compound & space group & theory & optical dielectric constant calculated with r2SCAN \\
\hline
tetragonal InCsTe2 & #140 & DFT-r2SCAN & 6.05 \\
Cu2BeO2 & I4/mmm & DFT-r2SCAN & 4.47 \\
tetragonal GeS2 & #122 & DFT-r2SCAN & 5.53 \\
orthorhombic Sn3TiO8 & #71 & DFT-r2SCAN & 4.66 \\
orthorhombic GaAgK2As2 & #72 & DFT-r2SCAN & 8.64 \\
orthorhombic TiHf5Ba2Ra4O18 & #38 & DFT-r2SCAN & 4.46 \\
α-SrCN2 & - & DFT-r2SCAN & 3.06 \\
Ca4ZrTi3Si4O20 & P-1 & DFT-r2SCAN & 3.89 \\